Crystal	Space group	Case	Theory	Remark	Result
ZrGeSi2O8	Imm2	-	SevenNet-l3i5+D3(BJ) (machine-learned potential)	without LO-TO splitting	top zone-centre optical mode 902 cm⁻¹
CdI2-type MnI2	-	P = 6 GPa	r2SCAN	not the ground state	net spin moment 1.67 μ_B/atom
heazlewoodite (Ni3S2)	-	ε_biax = -1.5% in the (0001) plane	PBE	-	lowest Γ-point phonon frequency excluding acoustic modes (imaginary reported as negative) 193.2 cm⁻¹
In3AlO6	R3	-1.6% biaxial strain in the (0001) plane	PBEsol	-	out-of-plane strain ε_⊥ for the (0001) orientation 1.526 %